Calculated properties

Compound	Symmetry	Case	Theory	Remark	Result
trigonal SmLi3Sb2	P-3m1	Fe at the Li position, site 2d at 1/3 2/3 0.15, in the growth that favours it most	r2SCAN with HSE06 band edges	further charges may be stable	formation energy with Fermi level at valence band top (charge +2) 1.48 eV; formation energy with Fermi level at valence band top (charge +1) 0.95 eV; formation energy with Fermi level at valence band top (charge 0) 0.93 eV; formation energy with Fermi level at valence band top (charge -1) 1.27 eV
monoclinic BaTe4O9	C2/c	H interstitial, in the growth that favours it most	r2SCAN with HSE06 band edges	-	formation energy with Fermi level at valence band top (charge +1) -1.32 eV; formation energy with Fermi level at valence band top (charge 0) 1.87 eV; formation energy with Fermi level at valence band top (charge -1) 3.87 eV